DFT results

crystal	system	theory	remark	avg. ICOHP (Ru–Ru back bonds, intact), before modification, surface Ru binding 1 added H [eV]	mean ICOHP of remaining ruthenium–ruthenium back bonds after the modification at surface Ru attached to 1 added H [eV]
initially bare Ru(10-10), after adsorbing 1.1 H per nm²	0.92 nm² cell	r²SCAN+rVV10	from a provisional projection; r2SCAN+rVV10's magnetism here may be an artefact	-1.64	-1.55